clean W(110) surface, reaction C8H10N* + H2 → PhNMe2 + H* at a full inhibitor layer of N,N-dimethylaniline (bound by PhNMe2 → C8H10N* + ½ H2; 2.0 per nm²), in-plane cell area 1.48 nm², pressure of the gas 10 Pa
functional: transition-state theory on optB88-vdW//r2SCAN+rVV10
remark: r2SCAN+rVV10 missed its lab check on layers' densities and losses; other bonds change too
log10(k_−1/s⁻¹) for the reverse step at 250 °C: -2.3
−kB d ln k_des/d(1/T) of the gaseous product at 250 °C: 2.76 eV
log10(k_des/s⁻¹) of the gaseous product at 250 °C: -5.7

clean TiN (100) facet, reaction C8H17S* + H2 → OctSH + H* at a full inhibitor layer of 1-octanethiol (bound by OctSH → C8H17S* + ½ H2; 5.6 per nm²), in-plane cell area 1.78 nm², pressure of the gas 10 Pa
functional: transition-state theory on optB88-vdW//r2SCAN+rVV10
remark: r2SCAN+rVV10 missed its lab check on layers' densities and losses; a higher saddle may lie on the way
log10(k_−1/s⁻¹) for the reverse step at 250 °C: 12.3
log10 of the probability of reaction per gas-surface collision at 250 °C: -20.2

clean CoSi₂(111) terminated by a Si-Co-Si trilayer, reaction [C4H9S]* + MoCl5 → Cl* + [C4H9S]MoCl4 at a full inhibitor layer of butanethiol (bound by BuSH → C4H9S* + H*; 3.6 per nm²), in-plane cell area 1.10 nm², pressure of the gas 10 Pa
functional: transition-state theory on r2SCAN+rVV10
remark: not checked against measurements; each molecule is taken to wait as the bound ion; other bonds change too; with estimated vibrations
log10(k_−1/s⁻¹) for the reverse step at 400 °C: 2.9
−kB d ln k_des/d(1/T) of the gaseous product at 400 °C: 1.60 eV
log10(A_des / s⁻¹) for the gaseous product at 400 °C: 20.7
log10(k_des/s⁻¹) of the gaseous product at 400 °C: 8.7

bare amorphous Al2O3, reaction RuCp2 → Ru(C5H5)* + C5H5* (RuCp2 = bis(cyclopentadienyl)ruthenium), 1.11 nm² cell, gas at 10 Pa
functional: transition-state theory on r2SCAN+rVV10
remark: this method missed its lab check on sticking probabilities; a lower path may exist; one patch of a glass that a learned potential made
log10(k_−1/s⁻¹) for the reverse step at 250 °C: 3.0

hexagonal-phase La₂O₃(0001) hydroxylated to 10.0 OH groups/nm², reaction O-H* + HfCl4 → O-HfCl3* + HCl, in-plane cell area 1.20 nm², pressure of the gas 10 Pa
functional: transition-state theory on rev-vdW-DF2//r2SCAN+rVV10
remark: this method missed its lab check on sticking probabilities; a higher saddle may lie on the way; other bonds change too; the saddle may be that of another motion; the slab has a lower form; the surface has many forms, and lower ones may exist
log10(k_−1/s⁻¹) for the reverse step at 250 °C: 10.9

bare Pt(111), reaction Ru(acac)3 → Ru(acac)2* + acac* (Ru(acac)3 = tris(acetylacetonato)ruthenium), 1.67 nm² cell, gas at 10 Pa
functional: transition-state theory on r2SCAN+rVV10
remark: this method missed its lab check on sticking probabilities; a higher saddle may lie on the way; a structure isn't fully relaxed; its electronic state is in doubt; the saddle may be that of another motion
log10(k_−1/s⁻¹) for the reverse step at 250 °C: 5.5

a-HfO₂ (6.7 OH/nm²), reaction Hf(NMe2)4 → HfC8H24N4(H)* (in which the surface's O-H bond parts, with what it took from the surface in brackets; Hf(NMe2)4 = tetrakis(dimethylamido)hafnium) at a full inhibitor layer of butyl(dimethylamino)dimethylsilane (bound by SiMe2(nBu)(NMe2) + H* → SiC6H15* + C2H7N; 2.5 per nm²), in-plane cell area 1.19 nm², pressure of the gas 10 Pa
functional: transition-state theory on HSE06-D3(BJ)//r2SCAN+rVV10
remark: not checked against measurements; a product has no bond to the surface, and might desorb; one patch of a glass that a learned potential made; with estimated vibrations
log10(k_−1/s⁻¹) for the reverse step at 250 °C: 9.6

molybdenum (110) surface with an ordered (2×1) oxygen adlayer in three-fold hollows at half-monolayer coverage, reaction MoF6 → MoF5* + F*, in-plane cell area 1.12 nm², pressure of the gas 10 Pa
functional: transition-state theory on optB88-vdW//r2SCAN+rVV10
remark: r2SCAN+rVV10 missed its lab check on sticking probabilities; from a constrained structure, not a true saddle; its electronic state is in doubt; with estimated vibrations
log10(k_−1/s⁻¹) for the reverse step at 250 °C: 4.4

Cu(100) + ½ ML Cl (4-fold hollow, c(2×2)), reaction HfCl4 → HfCl4 (which only trades Cl with the surface, and is left with no bond to it), in-plane cell area 1.01 nm², pressure of the gas 10 Pa
functional: transition-state theory on optB88-vdW//r2SCAN+rVV10
remark: r2SCAN+rVV10 missed its lab check on sticking probabilities; a product has no bond to the surface, and might desorb
log10(k_−1/s⁻¹) for the reverse step at 250 °C: 0.6

pristine cubic TaN(100), distorted, reaction [C4H9O3P]H* + MoCl5 → [C4H9O3P]MoCl4* + HCl at a full inhibitor layer of butylphosphonic acid (bound by BuPO3H2 → PC4H10O3* + ½ H2; 5.2 per nm²), in-plane cell area 1.54 nm², pressure of the gas 10 Pa
functional: transition-state theory on rev-vdW-DF2//r2SCAN+rVV10
remark: not checked against measurements; each molecule is taken to wait as the bound ion; the ideal slab's distortion is peculiar to this cell; with estimated vibrations
log10(k_−1/s⁻¹) for the reverse step at 400 °C: 12.7
log10 of the probability of reaction per gas-surface collision at 400 °C: -18.0

amorphous Si₃N₄ with 4.3×10¹⁴ cm⁻² NH₂ and 4.3×10¹⁴ cm⁻² NH, reaction N-H* + MoCl5 → N-MoCl4* + HCl at a full inhibitor layer of phenol (bound by phenol → C6H5O* + H*; 1.7 per nm²), less one molecule per cell,, in-plane cell area 1.16 nm², pressure of the gas 10 Pa
functional: transition-state theory on rev-vdW-DF2//r2SCAN+rVV10
remark: not checked against measurements; its edge-sharing tetrahedra may be unusually reactive; one patch of a glass that a learned potential made; the slab has a lower form; with estimated vibrations
log10(k_−1/s⁻¹) for the reverse step at 400 °C: 9.7
log10 of the probability of reaction per gas-surface collision at 400 °C: -1.0

amorphous WO3 with 4.1 OH per nm² (a model of tungsten's native oxide), reaction O-H* + MoO2Cl2 → O-MoO2Cl* + HCl at a full inhibitor layer of trimethoxy(propyl)silane (bound by Si(nPr)(OMe)3 + H* → SiC5H13O2* + CH4O; 2.0 per nm²), 1.46 nm² cell, gas at 10 Pa
functional: transition-state theory on r2SCAN+rVV10
remark: not checked against measurements; a product has no bond to the surface, and might desorb; a surface atom is drawn up, over an unknown barrier; from a constrained structure, not a true saddle; one patch of a glass that a learned potential made; with estimated vibrations
log10(k_−1/s⁻¹) for the reverse step at 400 °C: 11.2

O-precovered Ru(0001) (θ = 0.25 ML, hcp hollows, 2×2 structure), reaction C3H9Si* → CH3* + C2H6Si* at a full inhibitor layer of (dimethylamino)trimethylsilane (bound by SiMe3(NMe2) → SiC3H9* + C2H6N*; 1.1 per nm²), supercell area of 1.76 nm²
functional: transition-state theory on rev-vdW-DF2//r2SCAN+rVV10
remark: r2SCAN+rVV10 missed its lab check on layers' densities and losses; the products may lie far above their lowest places; with estimated vibrations
log10(k_−1/s⁻¹) for the reverse step at 250 °C: 11.4

hydroxylated w-ZnO(0001) with 5.6 bridging OH nm⁻², reaction [C6H6N]* + MoCl5 → Cl* + [C6H6N]MoCl4 at a full inhibitor layer of aniline (bound by aniline + OH* → C6H6N* + H2O; 4.9 per nm²), less one molecule per cell,, in-plane cell area 1.44 nm², pressure of the gas 10 Pa
functional: transition-state theory on r2SCAN+rVV10
remark: not checked against measurements; from a constrained structure, not a true saddle; in the adsorbed product the ligand only bridges to the surface; its electronic state is in doubt; other bonds change too; the polar slab has an unscreened field; the reference layer relaxed to a lower form; with estimated vibrations
log10(k_−1/s⁻¹) for the reverse step at 400 °C: -2.9

amorphous Si2N2O with 1.7 NH2, 3.4 OH and 3.4 NH per nm², reaction O-H* + MoCl5 → O-MoCl4* + HCl, 1.18 nm² cell, gas at 10 Pa
functional: transition-state theory on r2SCAN+rVV10
remark: this method missed its lab check on sticking probabilities; its edge-sharing tetrahedra may be unusually reactive; one patch of a glass that a learned potential made; the products lie above the transition state; the saddle may be that of another motion; the slab has a lower form
log10(k_−1/s⁻¹) for the reverse step at 250 °C: 10.6
log10 of the probability of reaction per gas-surface collision at 250 °C: 0.0

a-MoO₃ with 4.1 OH/nm² (Mo native oxide model), reaction Ru(EtCp)(dmpd) → RuC14H20* (in which its Ru-C bond parts; Ru(EtCp)(dmpd) = (2,4-dimethylpentadienyl)(ethylcyclopentadienyl)ruthenium), in-plane cell area 1.46 nm², pressure of the gas 10 Pa
functional: transition-state theory on optB88-vdW//r2SCAN+rVV10
remark: r2SCAN+rVV10 missed its lab check on sticking probabilities; a spin crossing wasn't calculated; an approximate top, which may be no true saddle; its electronic state is in doubt; one patch of a glass that a learned potential made; the path was followed in a higher electronic state; with estimated vibrations
log10(k_−1/s⁻¹) for the reverse step at 250 °C: 5.5